gas-phase abstraction Si(CH3)3(N(CH3)2) + CH3 → Si(CH3)3(N(CH2)(CH3)) + CH4 by ωB97X-D3(BJ) => C-H distance (new bond in the second product) 1.10 Å, C-H Mayer bond order (new bond in the second product) 1.00, Hirshfeld charge on the C in the second product -0.17 e
5-layer stack of BN in Ab Ca Bc Cb Ba stacking, site letters run upward through the stack, cations lowercase and anions uppercase by r²SCAN+rVV10 (remark: not checked against measurements) => conduction band minimum relative to the vacuum above (at M) -1.169 eV, share of the conduction band minimum on layer 1 from the bottom 29 %, share of the conduction band minimum on layer 2 from the bottom 36 %, share of the conduction band minimum on layer 3 from the bottom 25 %, share of the conduction band minimum on layer 4 from the bottom 9 %, share of the conduction band minimum on layer 5 from the bottom 2 %
a free-standing (100) film of 6 cation layers cut from θ (C2/m) Al2O3, indexed on a 11.8 × 2.9 × 5.6 Å cell, 2×1 cell, with 2 NH3 taken up on each face per 33 Å² cell by LDA on r²SCAN+rVV10 geometries (remark: not checked against measurements) => surface energy (mean of both faces, relative to the crystal and free NH3 at 0 K) 0.06 J/m², energy relative to the bulk α (corundum, R-3c) phase and free NH3 at 0 K 138.6 meV per cation, energy of the crystal that it was cut from relative to the bulk α (corundum, R-3c) phase 127.8 meV per cation, energy change from the bare film (per NH3 taken up, negative if favorable) -0.864 eV
a-In–Ga–Zn–O with cation ratio In:Ga:Zn = 1:1:2, O atom (neighbours Ga at 1.88 Å (which has 4 O), Zn at 2.00 Å (4 O), In at 2.10 Å (4 O), Zn at 2.21 Å (5 O); 3.78 Å from the defect) at an O vacancy (charge +1; the missing O was bonded to 2 In and 2 Zn; nearest metals In at 2.0 Å, Zn at 2.0 Å, In at 2.5 Å, Zn at 2.6 Å and Zn at 3.5 Å) by HSE06 on r²SCAN geometries (remark: a learned potential made the glass; this form is never the stable one in HSE06) => net s spin on the atom (in its PAW sphere) 0.004 electrons, net p spin on the atom (in its PAW sphere) 0.041 electrons
amorphous Si3N4 with 4.3 F and 4.3 NH per nm², reaction Hf(NMe2)4 → Hf(NMe2)3* + NMe2* (opening one of the surface's Si-N bonds; Hf(NMe2)4 = tetrakis(dimethylamido)hafnium), 1.16 nm² cell by optB88-vdW//r²SCAN+rVV10 (remark: not checked against measurements; its edge-sharing tetrahedra may be unusually reactive; one patch of a glass that a learned potential made; the slab has a lower form) => reaction energy (from the separated reactants to the adsorbed products) -1.62 eV
wurtzite AlN [P63mc], Hf on Al's site next to O on N's site, in its lowest form at each charge by DFT (r2SCAN) (remark: not checked against measurements) => transition level above valence band (0/-1) 4.26 eV, pressure coefficient of the transition level's height above the valence band (0/-1) 5 meV/GPa, pressure coefficient of the transition level's depth below the conduction band (0/-1) 37 meV/GPa
adsorbate-free Si(001)-2×1 with SB steps in the rebonded configuration, reaction AsH2C(CH3)3(g) → AsHC(CH3)3* + H* (dissociative adsorption) at the two atoms of the upper terrace's last dimer (bare Si and bare Si), periodic surface cell, 4.73 nm² by r²SCAN+rVV10 (remark: a bare dimer is flat rather than buckled in some state; a structure isn't fully relaxed; the steps were kept buckled, though a level form with spins is lower in some methods) => zero-point correction to the reaction energy (from the separated reactants to the product) 0.03 eV
α-cristobalite SiO2(101) with 4.9 single silanols per nm², surface O atom (bonded to H and Si, and to Hf of the adsorbate; level with the adsorbate-free surface's top heavy atom) beside the adsorbed product of the step O-Hf(OEt)3* + H2O → O-Hf(OH)(OEt)2* + EtOH (earlier: Hf(OEt)4 monomer binds at O-H and loses OEt as EtOH), coverage 0.61 per nm² by r²SCAN ΔSCF on r²SCAN+rVV10 geometries (remark: its lab check passed, but had no case like this; the product may have lower forms) => core-level O 1s binding energy (from the vacuum level of the adsorbate-free surface, calibrated to one measured line) 539.47 eV, core-level O 1s binding-energy shift (relative to the substrate's own line) 1.49 eV, initial-state part of the O 1s shift (relative to the substrate's own line) 1.21 eV, final-state (screening) part of the O 1s shift (relative to the substrate's own line) 0.28 eV
a free-standing (-111) film of 5 cation layers cut from monoclinic (P21/c) Hf0.5Zr0.5O2, Hf and Zr in alternate planes, in-plane lattice relaxed, with areas as cut, bare by r²SCAN+rVV10 (remark: this method missed its lab check) => change from the bulk in the spacing between cation layers 1 and 2 (counted from the surface, mean of both faces) 1.1 %, change from the bulk in the spacing between cation layers 2 and 3 (counted from the surface, mean of both faces) 0.8 %
OH-terminated amorphous InGaZnO4 (6.9 OH nm⁻²), O atom (bonded to C, and to Ga of the surface; accepting an H bond from O) of intact adsorbed hexafluoroacetylacetone (enol), surface coverage 0.86 nm⁻² by r²SCAN on r²SCAN+rVV10 geometries (remark: one small patch, and a learned potential made the glass; the surface is metastable, as it has a lower form; at best metastable, as a reacted form is lower; a bond of the surface opens) => Bader charge of O (ground state) -1.25 e, Bader charge of O (with the core hole, counting its charge) -0.73 e, adsorbate's gain of Bader electrons with the core hole (which overstates the charge transfer) 0.23
α-PbO2-type TiO2 co-doped with 1 Ca on Ti sites and 2 F on O sites in 16 formula units, lowest-energy configuration found, zero stress by DFT (LDA) (remark: the same calculation in r2SCAN+rVV10 missed its lab check; the rutile cell can't hold a distortion that may lower it; these methods wrongly put other TiO2 phases below rutile; the α-PbO2-type cell's phonons weren't tested) => energy relative to the rutile phase -37.1 meV per formula unit
bare MgO(100), F atom (bonded to Mg of the surface; accepting an H bond from O) of reacted HF (split into F (on Mg) and H (on O)), coverage 0.71 per nm² by r²SCAN on r²SCAN+rVV10 geometries (remark: other products may be lower) => Bader charge of F (ground state) -0.84 e, Bader charge of F (with the core hole, counting its charge) -0.01 e, adsorbate's gain of Bader electrons with the core hole (which overstates the charge transfer) 0.16